First-principles data

Q: What does GGA-PBE give for a (100)-oriented surface of Ti₂SiSn (Pmn2₁, orthorhombic) (d_slab = 7.6 Å)?
A: The ⟨d_NN⟩ is 2.621 Å, the distance between the top and bottom atomic planes of the slab is 6.347 Å and the smallest interatomic separation is 2.563 Å.